Calculations on the 9 non-hydroxyl O atoms (those within 4 Å of the defect) at interstitial H (charge -1; as a hydroxyl; nearest metals Zn at 2.5 Å, Zn at 2.5 Å, Zn at 3.2 Å, Ga at 3.6 Å and In at 3.6 Å) in InGaZnO₄ (amorphous, low density, 4.75 g/cm³) with r2SCAN (remark: not checked against measurements; a learned potential made the glass; metals trap two of the electrons, and in HSE06 such forms are almost never as stable as charge +1; without the cell's charged background, about 0.2 eV higher per unit of positive charge) yield a mean initial-state O 1s core-level shift (CLS) in binding energy vs. the same atoms without the defect of -0.17 eV. With r2SCAN, we obtain for the 15 O atoms (those within 4 Å of the defect) at an O vacancy holding one H (charge +1; as H on metal; the missing O was bonded to 2 In and 1 Ga; nearest metals Ga at 1.9 Å, In at 2.0 Å, In at 2.1 Å, Ga at 3.4 Å and In at 3.6 Å) in amorphous In-Ga-O with In:Ga = 2:1 (remark: not checked against measurements; a learned potential made the glass; without the cell's charged background, about 0.2 eV higher per unit of positive charge) a mean initial-state O 1s core-level shift (CLS) in binding energy vs. the same atoms without the defect of 0.11 eV.